First-principles data

TASK predicts that Li2HgSiO4 (space group I-42m) has a computed excess of the least direct gap over the band gap in TASK of 0.96 eV. Boltzmann equation in r2SCAN gives TiSn2O6 (space group P42/mnm) a share of the lattice thermal conductivity that is tunnelling between modes at 300 K by the Boltzmann equation in r2SCAN of 2.84 %, a ratio of the best direction's lattice thermal conductivity to the worst's at 300 K by the Boltzmann equation in r2SCAN of 1.19, a lattice thermal conductivity in its worst direction at 300 K by the Boltzmann equation in r2SCAN of 17.65 W/(m K), a mean width of the phonons, as a share of their frequency, in r2SCAN at 300 K of 1.4 % and a mean lattice thermal conductivity in r2SCAN at 300 K of 18.79 W/(m K). DFT (r2SCAN) gives Sc4ZrN4 (space group I4/m) a bulk modulus of 177 GPa. hybrid DFT (HSE06) predicts that TaNbO5 (space group Pnma) has an electronic permittivity of 3.72, a lowest optical vibration at Γ of 21 cm⁻¹ and a highest vibration at Γ, with the longitudinal shift of 1042 cm⁻¹. DFT (r2SCAN) predicts that PdAu4In2 (space group I4/mmm) has a density of 14.67 g/cm³, an energy above competing phases of 47 meV/atom, a cohesive energy of 3.44 eV/atom and a states at Fermi level of 0.28 per eV per atom. Boltzmann equation in the hybrid HSE06, with Ca's mass set to 87.6 predicts that Ca3Mn2O7 (space group Cmc21) (temperature: 300, grain: 50, mass of: Ca, mass: 87.6) (remark: without scattering by spins) has a mean lattice thermal conductivity at 300 K by the Boltzmann equation in HSE06, with one element's mass changed of 3.99 W/(m K), a lattice thermal conductivity in its best direction at 300 K by the Boltzmann equation in HSE06, with one element's mass changed of 4.37 W/(m K), a lattice thermal conductivity in its worst direction at 300 K by the Boltzmann equation in HSE06, with one element's mass changed of 3.65 W/(m K), a ratio of the best direction's lattice thermal conductivity to the worst's at 300 K by the Boltzmann equation in HSE06, with one element's mass changed of 1.20, a mean lattice thermal conductivity with one isotope of each element at 300 K by the Boltzmann equation in HSE06, with one element's mass changed of 4.01 W/(m K) and a lattice thermal conductivity along a at 300 K by the Boltzmann equation in HSE06, with one element's mass changed of 3.65 W/(m K). DFT (r2SCAN) predicts that Ge(SeO3)2 (space group P21/c) has a net moment of 0.0 μB/atom. r2SCAN+rVV10 predicts that Sc3Se3S (space group Pm-3m) has a volume of 21 Å³/atom. DFT (r2SCAN) gives Ho2Pt8B (space group Pm) (remark: 4f moments left out) a net moment of 0.0 μB/atom. the Boltzmann equation for a metal (r2SCAN, scaled by Ziman's formula, with PBEsol's spin-orbit correction) predicts that Zr2PbC MAX phase (spin-orbit: if heavy) has a phonon-limited resistivity at 77 K by Ziman's formula in r2SCAN, with any correction for spin-orbit coupling of 3.44 μΩ cm. r2SCAN+rVV10 predicts that Zr6Mn7 (space group C2/m) has an energy of formation of -0.1 eV/atom. optB86b-vdW predicts that TiBi2H (space group R3m) has a volume of 20 Å³/atom. DFT (r2SCAN) predicts that PrSbTe (space group P4/nmm) has a density of 7.04 g/cm³, an energy above competing phases of -85 meV/atom and a states at Fermi level of 0.23 per eV per atom. r2SCAN, for the best-conducting or the mean polarisation gives LaPdSn (space group Pnma) (remark: above a zero of ε1 at 0.90 eV that is too damped to count) an energy of the lowest plasmon for the best-conducting or the mean polarisation of 12.46 eV. DFT (PBEsol) predicts that Sc5Mg4 (space group I4/mmm) has a largest atomic moment of 0.25 μB, a magnetisation of 0.08 T, a size of the spin polarisation at Fermi level of 30 % and a lead of parallel spins over the best other order of 4 meV per magnetic atom. r2SCAN+rVV10 predicts that Sc2Te3 (space group C2/m) has a shear modulus of 29 GPa and a Young's modulus of 70 GPa.